Formula  Case  Method  Remark  Result
porous OSG low-k dielectric (SiCOH) with Si:CH3 = 3:2 (represented by Si27C18O45H54)  reaction Si-O + HCl → Si-Cl + H-O of one molecule with one Si-O bond, one bond chosen for a low TS, 1.63 Å long, coordination 3 O + 1 C at the attacked Si and 2 Si at the leaving O, angle at that O 144°  r2SCAN on r2SCAN+rVV10 geometries  the same calculation in r2SCAN+rVV10 missed its lab check on reaction energies; the glass is a bond-switching model  ΔrE relative to the infinitely separated molecule and glass, negative if exoergic 0.06 eV
amorphous SiO2 with 4.1 OH per nm²  reaction OH* + Si(nBu)(OH)3 → C4H11O3Si* + H2O (Si(nBu)(OH)3 = butyltrihydroxysilane), 1.45 nm² cell  HSE06-D3(BJ)//r2SCAN+rVV10  not checked against measurements; one patch of a glass that a learned potential made; the reference surface relaxed to a lower form; the slab has a lower form  adsorbed-product state energy with respect to the isolated reactants -0.92 eV; overall reaction energy, separated reactants to separated products -0.69 eV; byproduct desorption energy, E_des 0.23 eV
reaction SiCH3* + H* → CH4* + Si* on Ni/Si-terminated NiSi(111)  -  r2SCAN+rVV10//rev-vdW-DF2  not checked against measurements  surface reaction energy ΔE, each adsorbate in its own cell 0.83 eV
the reaction C2H5* + O* → CH3CH* + OH* on Mo(110)  -  r2SCAN+rVV10//rev-vdW-DF2  not checked against measurements  surface reaction energy ΔE, each adsorbate in its own cell 0.79 eV
cyclo[CH2CH2CH2CH2CH]* -> cyclo[CH2CH2CH2CHCH]* + H* on Si-terminated CoSi2(111)  -  rev-vdW-DF2  not checked against measurements  surface reaction energy ΔE, each adsorbate in its own cell 0.43 eV
decomposition of surface-bound HCOOH to surface-bound COOH and hydrogen adatom on Rh(111)  -  optB88-vdW//rev-vdW-DF2  not checked against measurements  surface reaction energy ΔE, each adsorbate in its own cell -0.50 eV
TiSi(210) surface reaction SiClI2* → SiClI* + I* (Si-terminated slab, cell edges b < c < a)  -  rev-vdW-DF2  not checked against measurements  surface reaction energy ΔE, each adsorbate in its own cell -0.17 eV
CH3CH2CH2* → CH3CH2CH* + H* on the Sc/Si-terminated ScSi(010) surface (lattice constants c < a < b)  -  RPBE//rev-vdW-DF2  not checked against measurements; the program warned about an electronic state  surface reaction energy ΔE, each adsorbate in its own cell 1.02 eV